First-principles data

## quartz (silica) in P3₂21, no. 154, Cu at an interstitial site, charge 0, spin 1/2, about C2 symmetry, nucleus: O with 2 Si at 1.61 to 1.62 Å, 3.01 Å from the atom with the most spin, mean of 2 alike
HSE06 results
remark: this charge is never the stable one
¹⁷O principal hyperfine coupling constant (smallest in magnitude): -5.75 MHz
oxygen-17 hyperfine interaction tensor eigenvalue with the middle absolute value: -5.86 MHz
¹⁷O A-tensor eigenvalue of largest magnitude: -7.16 MHz
core spin-polarisation contribution to A_iso(¹⁷O): 0.08 MHz

## alpha-Al2O3 in R-3c, Si on Al's site next to interstitial H, charge +1, spin 1/2, about C1 symmetry, nucleus: O with 4 Al at 1.86 to 1.99 Å and 1 H at 2.02 Å, 2.02 Å from the atom with the most spin
HSE06 results
remark: this charge is never the stable one
¹⁷O principal hyperfine coupling constant (smallest in magnitude): -32.4 MHz
oxygen-17 hyperfine interaction tensor eigenvalue with the middle absolute value: -32.5 MHz
¹⁷O A-tensor eigenvalue of largest magnitude: -63.8 MHz
core spin-polarisation contribution to A_iso(¹⁷O): 7.81 MHz

## monoclinic HfO2 in P21/c, Mn on Hf's site, charge -1, spin 2, about C1 symmetry, nucleus: O with 3 Hf at 2.08 to 2.18 Å and 1 Mn at 2.26 Å, 2.26 Å from the atom with the most spin
HSE06 results
¹⁷O principal hyperfine coupling constant (smallest in magnitude): -8.87 MHz
oxygen-17 hyperfine interaction tensor eigenvalue with the middle absolute value: -8.94 MHz
¹⁷O A-tensor eigenvalue of largest magnitude: -14.5 MHz
core spin-polarisation contribution to A_iso(¹⁷O): 1.13 MHz